Q: What does DFT (r2SCAN) give for BaZr2SnS6 (Pmc21)?
A: The ρ_calc is 4.23 g/cm^3, the energy above the lowest-energy combination of other phases is 13 meV per atom and the crystal binding energy relative to isolated atoms is 5.14 eV per atom.

Q: What does DFT (r2SCAN) give for Ga5Al(BO3)6 (P-1) (gap: G0W0, wavelength: 265, thickness: 500)?
A: The calculated Kane energy at the minimum direct band gap is 2.64 eV.

Task: estimate the DFT-PBE result for BaBOF3 (P21).
Answer: calculated band gap 5.21 eV

Task: estimate the DFT (r2SCAN) result for InOF (Fddd).
Answer: ρ_calc 6.57 g/cm^3 and crystal binding energy relative to isolated atoms 4.34 eV per atom
In the lab, InOF (Fddd) shows a density of 6.6 g/cm³.

Q: What does DFT-PBE give for Cs2FeBr6 (Fm-3m)?
A: The net spin moment is 0.44 μB per atom.

Q: What does hybrid DFT (HSE06) give for ZnMnCrO4 (C2/c)?
A: The calculated band gap is 2.77 eV.

Task: estimate the hybrid DFT (HSE06) result for KSnAs (P63mc).
Answer: calculated min. direct gap 0.92 eV

Task: estimate the DFT (r2SCAN) result for Sr3Fe2RuO9 (P4/mmm).
Answer: cell volume per atom 11.7 A^3/atom

Q: What does DFT (r2SCAN) give for CsLiCd3O4 (P21/m)?
A: The ΔHf is -1.32 eV per atom.

Task: estimate the PBEsol, harmonic result for BaTaPN4 (I-4).
Answer: lowest Γ-point optical phonon frequency (PBEsol, negative if imaginary) 35 cm⁻¹, PBEsol maximum zone-center phonon frequency without the nonanalytic term 1136 cm⁻¹, lowest phonon frequency at cell-doubling q-points (PBEsol, negative if imaginary) -56 cm⁻¹, most negative phonon frequency (PBEsol, 0 if no imaginary modes) -56 cm⁻¹ and maximum phonon frequency (PBEsol) 1174 cm⁻¹

Q: What does DFT (r2SCAN) give for Sc2CdGa (Fm-3m)?
A: The calculated band gap is 0.00 eV.

Q: What does DFT (r2SCAN) give for Cs2CuF4 (I4/mmm)?
A: The cell volume per atom is 18.9 A^3/atom.